Calculated properties

crystal	system	theory	remark	ΔE vs. Pca2_1 [meV per formula unit]
tetragonal (P42/nmc) HfO2 with Ce on 6.25% of the cation sites, the dopants occupying adjacent cation planes in turn, normal to the c axis of the polar phase	no external stress, supercell composition Hf30Ce2O64	LDA	the same calculation in r2SCAN+rVV10 missed its lab check	48.4